DFT results

We ran r²SCAN on InRuO<sub>4</sub> (R-3m) and found that its theoretical density is 7.45 g/cm3, its energy above the convex hull of competing phases is 199 meV atom⁻¹, its cohesive energy E<sub>c</sub> is 4.52 eV atom⁻¹ and its D(E<sub>F</sub>) is 0.22 per eV per atom.
We ran r2SCAN+rVV10 on BiScIrO<sub>6</sub> (P2) and found that its theoretical density is 8.01 g/cm3, its energy above the convex hull of competing phases is 45 meV atom⁻¹, its cohesive energy E<sub>c</sub> is 5.28 eV atom⁻¹ and its D(E<sub>F</sub>) is 0.27 per eV per atom.
When Mg4HgO5 (I4/m) is calculated with r2SCAN+rVV10, the theoretical density is 6.02 g/cm3, the energy above the convex hull of competing phases is 136 meV atom⁻¹ and the cohesive energy E<sub>c</sub> is 4.60 eV atom⁻¹.
We ran r2SCAN+rVV10 on ZrTa2O7 (P-1) and found that its theoretical density is 7.71 g/cm3, its energy above the convex hull of competing phases is 46 meV atom⁻¹ and its cohesive energy E<sub>c</sub> is 7.55 eV atom⁻¹.
We ran r²SCAN on LaMo<sub>2</sub>Al<sub>20</sub> (Fd-3m) and found that its theoretical density is 3.74 g/cm3, its energy above the convex hull of competing phases is 19 meV atom⁻¹, its cohesive energy E<sub>c</sub> is 3.99 eV atom⁻¹ and its D(E<sub>F</sub>) is 0.45 per eV per atom.
We ran r²SCAN on La<sub>2</sub>PdSiO<sub>6</sub> (P2<sub>1</sub>/c) and found that its theoretical density is 5.91 g/cm3, its energy above the convex hull of competing phases is 70 meV atom⁻¹ and its cohesive energy E<sub>c</sub> is 6.30 eV atom⁻¹.
When AcThPaO<sub>6</sub> (Imm2) is calculated with r²SCAN, the theoretical density is 9.83 g/cm3 and the cohesive energy E<sub>c</sub> is 7.65 eV atom⁻¹.
We ran r²SCAN on LiZr<sub>2</sub>PS<sub>2</sub> (P6<sub>3</sub>/mmc) and found that its theoretical density is 4.27 g/cm3, its energy above the convex hull of competing phases is 41 meV atom⁻¹, its cohesive energy E<sub>c</sub> is 5.36 eV atom⁻¹ and its D(E<sub>F</sub>) is 0.32 per eV per atom.
We ran r2SCAN+rVV10 on SnIrTeSe6 (C2/m) and found that its theoretical density is 6.80 g/cm3, its energy above the convex hull of competing phases is 16 meV atom⁻¹, its cohesive energy E<sub>c</sub> is 3.59 eV atom⁻¹ and its D(E<sub>F</sub>) is 0.25 per eV per atom.
We ran r2SCAN+rVV10 on BiAlRuTe5 (Pnma) and found that its theoretical density is 6.46 g/cm3, its energy above the convex hull of competing phases is 113 meV atom⁻¹ and its cohesive energy E<sub>c</sub> is 3.48 eV atom⁻¹.
When CrNi<sub>2</sub>Ga<sub>2</sub> (P4/nmm) is calculated with r²SCAN, the theoretical density is 8.40 g/cm3, the energy above the convex hull of competing phases is 48 meV atom⁻¹, the cohesive energy E<sub>c</sub> is 3.97 eV atom⁻¹ and the D(E<sub>F</sub>) is 0.40 per eV per atom.
When Mn<sub>2</sub>TeCl<sub>2</sub> (P6<sub>3</sub>/mmc) is calculated with r2SCAN+rVV10, the theoretical density is 4.37 g/cm3 and the cohesive energy E<sub>c</sub> is 3.56 eV atom⁻¹.
When SrAlSbO<sub>4</sub> (P-1) is calculated with r²SCAN, the theoretical density is 4.78 g/cm3.
We ran r2SCAN+rVV10 on La<sub>2</sub>ZnNiS<sub>5</sub> (I4/mmm) and found that its theoretical density is 5.26 g/cm3, its energy above the convex hull of competing phases is 239 meV atom⁻¹, its cohesive energy E<sub>c</sub> is 4.88 eV atom⁻¹ and its D(E<sub>F</sub>) is 0.21 per eV per atom.
We ran r²SCAN on Ca<sub>2</sub>CoSn<sub>5</sub> (I-42d) and found that its theoretical density is 5.53 g/cm3, its energy above the convex hull of competing phases is 219 meV atom⁻¹, its cohesive energy E<sub>c</sub> is 3.34 eV atom⁻¹ and its D(E<sub>F</sub>) is 0.26 per eV per atom.
We ran r²SCAN on MoGa2B (P-3m1) and found that its theoretical density is 7.23 g/cm3, its energy above the convex hull of competing phases is 67 meV atom⁻¹, its cohesive energy E<sub>c</sub> is 4.59 eV atom⁻¹ and its D(E<sub>F</sub>) is 0.28 per eV per atom.